{"compound": "SiI on Ru/Si-terminated RuSi(110) (CsCl prototype)", "method": "rev-vdW-DF2", "shortest interfacial Si–Ru bond, adsorbate Si to surface Ru [Å]": 2.31, "shortest bond from adsorbate Si to surface Si [Å]": 2.77, "Si–I bond distance in the adsorbate [Å]": 2.45}